An In atom (bonded to 5 O; 3.38 Å from the defect) at an O vacancy (charge 0; the missing O was bonded to 1 In and 2 Ga; nearest metals Ga at 1.5 Å, In at 1.7 Å, Ga at 2.5 Å, Zn at 3.3 Å and In at 3.4 Å) in low-density a-InGaZnO4 (ρ = 5.53 g/cm³) was studied in r2SCAN meta-GGA (remark: not checked against measurements; a learned potential made the glass; with the core hole its sign may differ), where its initial-state In 1s binding-energy shift (relative to its element's mean in the defect-free film) equals 0.13 eV and its initial-state In 1s binding-energy shift (relative to the same atom without the defect) equals -0.27 eV.

An In atom (with a share of the trapped electrons; neighbours O at 2.08, 2.09, 2.27 and 2.31 Å; nearest metal In at 2.83 Å; 2.79 Å from the defect) at interstitial H (charge -1; as a hydroxyl; nearest metals In at 2.6 Å, In at 2.7 Å, In at 2.8 Å, In at 2.8 Å and In at 3.1 Å) in amorphous In2O3 was studied in r2SCAN meta-GGA (remark: not checked against measurements; a learned potential made the glass; it may ionize in a larger cell; metals trap two of the electrons, and in HSE06 such forms are almost never as stable as charge +1; includes a lasting rearrangement of the glass; without the cell's charged background, about 0.2 eV higher per unit of positive charge; with the core hole its sign may differ), where its initial-state In 1s binding-energy shift (relative to its element's mean in the defect-free film) equals 0.24 eV and its initial-state In 1s binding-energy shift (relative to the same atom without the defect) equals 0.11 eV.